Calculated properties

* HF-mediated splitting of the Ge–O bond in the GeF3-OSi(OH)3 cluster model of germanium silicate in aqueous media, 3 additional explicit H₂O, etchant at 1 mol L⁻¹, alternative pathway (associative) rather than the lowest found: r2SCAN-D4/SMD//B3LYP-D4 (remark: this method missed its lab check; rough, as a constrained structure stands in for a saddle) largest free energy barrier at 25 °C measured from the reactants or any preceding minimum 52.2 kJ/mol